ScLaPt2Al2 in P-3m1, no. 164 was studied in GGA-PBEsol, where its D(E) averaged from about 0.2 eV below to about 0.2 eV above EF equals 0.686 states/eV per atom.